Task: estimate the r²SCAN+rVV10 result for GaB3N2P2 in P-6m2 (remark: doubtful: the gap is so narrow that the bands may be inverted).
Answer: hole mass (harmonic mean over directions) 0.200 m_e

Task: estimate the DFT (PBEsol) result for Ti3C2Ge MAX phase (remark: doubtful: the average over energy may be far from the value at the Fermi level itself, and can even change the other way).
Answer: density of states within about 0.4 eV of the Fermi level 0.309 states/eV per atom

Task: estimate the PET-OMat-S (machine-learned potential) result for Zr2Hf4SiGeO16 in P-4m2.
Answer: volume 12 Å³/atom

Q: What does DFT (PBE) give for Ge2SSe in R-3m?
A: The shear modulus (Hill average) is 45.92 GPa, the Young's modulus (Hill average) is 110.0 GPa, the elastic constant C11 is 118.2 GPa, the elastic constant C12 is 25.31 GPa, the elastic constant C13 is 38.95 GPa and the elastic constant C33 is 103.7 GPa.